DFT results

Formula & System & Method & Remark & Result \\
\hline
reaction Ta((CH3)3CN)(N(CH3)2)3(NH2)* → Ta((CH3)3CN)(N(CH3)2)2(NH2)* + N(CH3)2* on N-terminated ε-TaN(10-11) & - & optB88-vdW//rev-vdW-DF2 & the same calculation in rev-vdW-DF2 missed its lab check & barrier height from the adsorbed reactant to the transition state 0.54 eV \\
the reaction CCCHO* → CHCC* + O* on Cu(111) & - & optB88-vdW//rev-vdW-DF2 & not checked against measurements & reaction energy with each species adsorbed separately 0.79 eV \\
the (-112) twin boundary in β-Ga2O3 & - & HSE06 & from thin grains and few k-points, so it can be tenths of an eV off; the two grains' band edges are offset, which narrows the gap & calculated band gap 3.86 eV; highest filled level measured from the bulk valence band maximum -0.01 eV; lowest unoccupied level with respect to the bulk conduction band bottom 0.09 eV \\
elementary step *CH3C(O)2CHC(CH3)O → *acac + *O over Ru(10-11) & acac: acetylacetonate & RPBE//rev-vdW-DF2 & not checked against measurements & reaction energy with each species adsorbed separately -0.90 eV \\